Calculated properties

Q: What does PBEsol give for the (5 3 $\bar{1}$) facet of cubic Rh (Fm$\bar{3}$m, No. 225) (unreconstructed, vicinal to (110)) (remark: not checked against measurements)?
A: The work function is 4.7 eV.

Q: What does r²SCAN on HSE06 geometries give for the $\mathrm{Cl_{O}}$–$\mathrm{O_{i}}$ complex in m-ZrO$_{2}$ (charge -2, spin 1/2, on the O site with 3 Zr at a mean 2.09 Å, about C1 symmetry, nucleus: Zr with 7 O at 2.05 to 2.21 Å, 3.38 Å from the atom with the most spin) (remark: hardly checked against measurements for such a metal; much of the isotropic part may be the PAW potential's error; the isotropic part is numerically unsure by about 3 MHz; the orbital term is left out, and may be large; the isotropic part lacks core polarization; in a test radical the isotropic part was over 25% off the all-electron value)?
A: The isotropic ⁹¹Zr hyperfine coupling a is -3.50 MHz.

Q: What does r²SCAN + transition-state theory with r²SCAN vibrations give for orthorhombic ReAl$_{6}$ (Cmcm, No. 63) (0.2 at.% excess Re) (remark: this method missed its lab check on diffusion in compounds; a lower path may exist)?
A: The Arrhenius activation energy at 300 °C of the net-transport (not tracer) diffusivity of Al (along b) is 1.68 eV, the log10 of the net-transport (not tracer) diffusivity of Al in cm²/s at 100 °C (along b) is -25.2, the log10 of the net-transport (not tracer) diffusivity of Al in cm²/s at 300 °C (along b) is -17.3, the log10 of the net-transport (not tracer) diffusivity of Al in cm²/s at 400 °C (along b) is -15.1, the prefactor of the net-transport (not tracer) diffusivity of Al (along b) is 0.003 cm²/s and the activation volume of the net-transport (not tracer) diffusivity of Al (along b) is 0.88 atomic volumes.

Task: estimate the r²SCAN result for an O atom (bonded to 3 In and 1 Zn; 3.19 Å from the defect) at interstitial H (charge -1; as a hydroxyl; nearest metals Zn at 2.1 Å, Zn at 2.4 Å, In at 2.7 Å, In at 2.8 Å and In at 2.9 Å) in amorphous In-Zn-O with In:Zn = 2:1 (remark: such values missed their lab check; a learned potential made the glass; it may ionize in a larger cell; metals trap two of the electrons, and in HSE06 such forms are almost never as stable as charge +1).
Answer: quadrupole coupling C_Q of ¹⁷O -2.42 MHz and field-gradient asymmetry η 0.36

Task: estimate the BEEF-vdW on rescaled rev-vdW-DF2 geometries result for substitutional Mo on the Si site 0.5 Å below the Si/Ti-terminated C54-TiSi$_{2}$(131) surface (axes a < b < c) (remark: the same calculation in rev-vdW-DF2 missed its lab check on pure metals).
Answer: substitution energy (Mo taken from solid Mo, Si returned to solid Si) 0.75 eV and segregation energy (from the like site 4.6 Å deep, negative if this site is favored) -0.94 eV

Q: What does CCSD(T)//ωB97X-D3(BJ) give for the gas-phase dissociative electron attachment e⁻ + Nb(O)HEt2 → Nb(O)HEt + C2H5⁻ (remark: not checked against measurements; some of this molecule's thresholds have a large triples correction)?
A: The thermochemical threshold energy at 0 K is 3.13 eV.

Q: What does rev-vdW-DF2 give for a single H atom bound to the Al/Co-terminated CoAl(110) slab already bearing 6.6 Cl adatoms per nm² (0.91 nm² cell)?
A: The net Bader charge on the adsorbate is -0.46 e, the work function change on adsorption is -0.01 eV and the highest harmonic wavenumber of the adsorbate is 1259 cm-1.

Q: What does r²SCAN give for rock-salt Al$_{0.75}$Sc$_{0.25}$N co-doped with 2.08 at.% Mg and 2.08 at.% Hf (cation basis) (stress-free, one quasi-random Al34Sc12HfMgN48 cell) (remark: not checked against measurements)?
A: The lattice constant a is 4.195 Å.

Task: estimate the RPBE//rev-vdW-DF2 result for the SiH$_{3}$CH$_{3}$* → CH$_{3}$* + SiH$_{3}$* step on Si-terminated tetragonal-phase WSi$_{2}$(112) at an W pre-coverage of 18.5 nm⁻² (1.24 nm² cell) (remark: an adsorbed state may be short-lived; it may split as it lands; the layer is metastable; only an estimate, as no saddle converged; further bonds break past the saddle).
Answer: activation barrier from the adsorbed reactant 0.16 eV

Task: estimate the PBEsol on HSE06 geometries result for the $\mathrm{B_{N}}$–$\mathrm{N_{B}}$ complex in hexagonal BN (at the measured lattice, charge +1, spin 1/2, about Cs symmetry, nucleus: B with 3 N at 1.39 to 1.55 Å, 2.45 Å from the atom with the most spin).
Answer: isotropic ¹¹B hyperfine coupling a -6.58 MHz, axial ¹¹B hyperfine coupling b (A∥ = a + 2b) -1.10 MHz, quadrupole coupling eQVzz/h of ¹¹B 3.07 MHz and net spin on the atom (in its Voronoi cell) 0.012 electrons

Task: estimate the r²SCAN with HSE06 band edges result for a $\mathrm{Ir_{Si}}$ center in zircon (ZrSiO$_{4}$) (remark: spin-orbit coupling matters here, and is left out; less sure for a partly filled d or f shell; the host's gap may be too narrow).
Answer: transition level above valence band (+3/+2) 0.59 eV, transition level below conduction band (+3/+2) 5.86 eV, transition level above valence band (+2/+1) 1.38 eV, transition level below conduction band (+2/+1) 5.07 eV, transition level above valence band (+1/0) 2.33 eV and transition level below conduction band (+1/0) 4.12 eV

Task: estimate the r²SCAN+rVV10 with HSE06 band edges result for a $\mathrm{Si_{i}}$ center in rhombohedral Bi$_{3}$SbTe$_{6}$ (R$\bar{3}$m, No. 166) (an ordered alloy, with the pure elements as reservoirs) (remark: a lower state may be missing; not checked against measurements).
Answer: formation energy with Fermi level in mid gap 1.62 eV and most stable charge with Fermi level in mid gap 2 e